Computed values

When a neutral palladium antisite on the tellurium site in TaPd6Te [P4/mmm, #123] (32-atom cell, from the pure elements) is calculated with MACE-MPA-0 (machine-learned potential), the formation energy is 0.22 eV.

When TaNi6Cu5 [P2/m, #10] is calculated with r2SCAN, the formation energy is -0.03 eV/atom.

We ran r2SCAN on the neutral hydrogen interstitial in Na2RhF6 [P-31m, #162] (27-atom cell) (remark: doubtful) and found that its net spin moment of the cell is 2 μB.

We ran r2SCAN on an aluminum-for-silicon substitution in LaRh6Si3Sb [P-6m2, #187] (1 in 9) and found that its density of states within about 0.4 eV of the Fermi level is 0.389 states/eV per atom.

We ran HSE06 on ZrCo2Al [Pm-3m] (remark: doubtful) and found that its formation energy is -0.47 eV/atom.

When the (110) surface of MnNiSn [F-43m] (8.2 Å film) is calculated with r2SCAN, the work function is 4.33 eV.

When the (110) surface of MgMo4Ir5 [P4/mmm] (7.8 Å film) is calculated with r2SCAN+SOC, the calculated band gap is 0.00 eV.

When a neutral selenium-site vacancy in Ta4CuTe4Se4 [F-43m, #216] (52-atom cell, from the pure elements) is calculated with PET-MAD-S 1.6 (machine-learned potential), the formation energy is 3.71 eV.

We ran r2SCAN on CaPtPdIn [F-43m, #216] and found that its density of states within about 0.4 eV of the Fermi level is 0.431 states/eV per atom.

We ran r2SCAN on PdNi4Cu3 [P2/c, #13] (remark: doubtful: the average over energy may be far from the value at the Fermi level itself, and can even change the other way) and found that its spin polarisation near the Fermi level is -62.63 %.

We ran r2SCAN on a neutral Sr vacancy (16-fold site) in SrPt3 [R-3m] (36-atom cell) and found that its density of states within about 0.4 eV of the Fermi level is 0.546 states/eV per atom.

When Al4GaB7P12 [Cm, #8] (close pair) is calculated with HSE06, the shortest distance between the two Ga atoms is 3.535 Å.

We ran r2SCAN on Ta2Nb2CN3 (11-20) [P-3m1, #164] (7.7 Å film) and found that its work function is 4.05 eV.

When Br substituting for Se (site 2 of 2) in Pb8S3Se4Te [P4/mmm] (1 in 8) is calculated with rev-vdW-DF2 (remark: doubtful), the net spin moment of the cell is 0.000 μB and the largest spin moment on one atom is 0.000 μB.

When Rb2Li2PbO4 [C2/m, #12] is calculated with EV93, the calculated band gap is 1.94 eV.

When La2Pd6Al (10-10) [P-3m1, #164] (14.9 Å film) is calculated with HSE12s, the calculated band gap is 0.00 eV.

When Sc3SeTeS [C2/c, #15] is calculated with PBEsol, the formation energy is -1.58 eV/atom.

We ran LDA on a neutral zirconium antisite on the germanium site in Zr5Ge3N [P63/mcm, #193] (36-atom cell, from the pure elements) (remark: doubtful: it includes the strain energy of another functional's geometry) and found that its formation energy is 3.11 eV.

We ran r2SCAN on Au4Ag4Sn (110) [I4/mmm, #139] (6.3 Å film) and found that its surface energy is 1.10 J/m2.

We ran r2SCAN on CoSn2 (100) [I4/mcm, #140] (9.4 Å film) and found that its density of states within about 0.2 eV of the Fermi level is 0.672 states/eV per atom.

When La2NiAgZn [P21/m, #11] is calculated with PBEsol+DMFT, the calculated band gap is 0.00 eV.

We ran PET-OMAD-S (machine-learned potential) on a neutral In vacancy (site 2 of 4) in In2PAs [Cc] (32-atom cell, from the pure elements) and found that its formation energy is 3.84 eV.

We ran r2SCAN on the (11-20) surface of BaIrAlO6 [P312] (10.1 Å film) and found that its calculated smallest direct gap is 0.258 eV.

When K substituting for Sr in Sr2Pt3Sn [R-3m] (1 in 8) is calculated with vdW-DF-C09, the substitution energy is 1.50 eV.